Calculations on the band of the rock of CH3 bonded to C (mixed with the rock of CH3 bonded to N; rock of CH2 bonded to C and N; the higher in wavenumber of 2 such; one mode per cell) at the reacting site after the step O-H* + (O)2Hf(NEtMe)2* → (O)3Hf(NEtMe)* + HNEtMe (earlier: Hf(NEtMe)4 binds at O-H and loses NEtMe as HNEtMe, then the grafted group loses NEtMe as HNEtMe to another O-H) on a-SiO2 surface at a coverage of 4.1 OH/nm² (cell covering 1.5 square nanometres) with r²SCAN+rVV10 (remark: one small patch, and a learned potential made the glass; the product may have lower forms) yield a contribution of the assigned motion to the band of 25 %.